Simulation summary

| crystal | symmetry | system | method | remark | lattice thermal conductivity at 200 K [W/(m K)] | lattice thermal conductivity at 400 K [W/(m K)] | lattice thermal conductivity at 600 K [W/(m K)] |
|---|---|---|---|---|---|---|---|
| 4H-silicon carbide | - | Cd atom occupying a Si lattice site, 4H phase, 1×10²⁰ defects/cm³ on Si h sites, +1 charge state, spin moment 3 μ$_{B}$ each, excluding scattering by free carriers, isotropic average | PBEsol (partly with r2SCAN force constants) + T-matrix and Boltzmann transport | the same calculation in r2SCAN missed its lab check on dopants that give free carriers; the defect's scattering is probably a little low; leaves out scattering by the defect's spin or reorientation; from a small supercell, whose images affect the defect strongly; sensitive to a small gap between the defect's levels | 212 | 114 | 81.7 |
| wurtzite aluminum nitride | #186 | Co atom occupying an Al lattice site, q = +2, defect density 1×10²⁰ cm⁻³, without phonon-carrier scattering, orientational average | PBEsol (partly with r2SCAN force constants) + T-matrix and Boltzmann transport | the same calculation in r2SCAN missed its lab check on dopants that give free carriers; the defect's scattering is probably a little low; from a small supercell, whose images affect the defect strongly | 246 | 120 | 83.0 |
| wurtzite zinc oxide | #186 | Cr atom occupying a Zn lattice site, orientation-averaged, defect charge +2, spin moment 2 μ$_{B}$, concentration 1·10²⁰ cm⁻³, neglecting scattering by free electrons and holes | PBEsol (partly with r2SCAN force constants) + T-matrix and Boltzmann transport | the same calculation in r2SCAN missed its lab check on dopants that give free carriers; the defect's scattering is probably a little low; leaves out scattering by the defect's spin or reorientation | 55.1 | 26.0 | 16.4 |
| diamond-cubic germanium | - | substitutional Ir atom, charge -1, defect conc. 1E20 cm-3, w/o free-carrier scattering | r2SCAN + T-matrix and Boltzmann transport | this method missed its lab check on dopants that give free carriers; rough, as its electronic state depends on the k-points | 24.9 | 16.9 | 12.9 |
| wurtzite GaN | P63mc | Cr on Ga's site, neutral, 3 unpaired electrons, 1e20 defects/cm³, averaged over directions | PBEsol (partly with r2SCAN force constants) + T-matrix and Boltzmann transport | the same calculation in r2SCAN missed its lab check; leaves out scattering by the defect's spin or reorientation; from a small supercell, whose images affect the defect strongly; the force constants are rough; sensitive to a small gap between the defect's levels | 134 | 83.9 | 61.2 |
| AlSb (aluminum antimonide) | #216 | Zr atom occupying an Al lattice site, charge +1, defect conc. 1E20 cm-3, w/o free-carrier scattering | r2SCAN + T-matrix and Boltzmann transport | this method missed its lab check on dopants that give free carriers; the defect's scattering is probably a little low | 29.2 | 18.1 | 13.2 |
| beta-silicon nitride | #176 | Au at an interstitial site, q = +1, defect density 1×10²⁰ cm⁻³, without phonon-carrier scattering, orientational average | PBEsol (partly with r2SCAN force constants) + T-matrix and Boltzmann transport | the same calculation in r2SCAN missed its lab check on dopants that give free carriers; the defect's scattering is probably a little low; this method makes the pure crystal's conductivity far too high | 135 | 72.8 | 48.7 |
| ZnInGaO$_{4}$ (indium gallium zinc oxide) | #160 | Br atom occupying an O lattice site, direction-averaged, ordered crystal model, O site in a 1 Ga/3 Zn coordination shell, defect charge q = +1, N$_{def}$ = 1×10^20 cm^-3, phonon-electron scattering omitted | HSE06 (partly with r2SCAN force constants) + T-matrix and Boltzmann transport | the same calculation in r2SCAN missed its lab check on dopants that give free carriers; the defect's scattering is probably a little low; the real, disordered material conducts heat much less well | 29.8 | 13.8 | 9.16 |
| β-gallium oxide | #12 | Na atom occupying a Ga lattice site, octahedral Ga site, neutral charge state, defect concentration 1 × 10²⁰ cm⁻³, directionally averaged | HSE06 (partly with r2SCAN force constants) + T-matrix and Boltzmann transport | the same calculation in r2SCAN missed its lab check; rough, as an atom is too loosely held to be harmonic | 13.5 | 7.99 | 5.84 |
| C | Fd-3m | Er on C's site, charge +1, no free-carrier scattering, 1e20 defects/cm³ | r2SCAN + T-matrix and Boltzmann transport | this method missed its lab check on dopants that give free carriers; may not be converged in the phonon mesh; rough, as its electronic state depends on the k-points; its structure depends on the supercell's size | 312 | 302 | 297 |
| baddeleyite-type hafnium oxide | - | B atom occupying a Hf lattice site, orientationally averaged, 1×10²⁰ cm⁻³ defects in the +3 charge state, B displaced on relaxation into an interstitial–vacancy-like pair, without phonon–carrier scattering | PBEsol (partly with r2SCAN force constants) + T-matrix and Boltzmann transport | the same calculation in r2SCAN missed its lab check on dopants that give free carriers; the defect's scattering is probably a little low; the host's anharmonic force constants fit less well than usual | 12.8 | 7.34 | 5.34 |
| rutile SnO2 | P42/mnm | As on O's site, charge +5, As relaxed off the site, like an interstitial beside a vacancy, no free-carrier scattering, 1e20 defects/cm³, averaged over directions | r2SCAN + T-matrix and Boltzmann transport | this method missed its lab check on dopants that give free carriers; the defect's scattering is probably a little low; its structure depends on the supercell's size | 25.9 | 16.2 | 12.2 |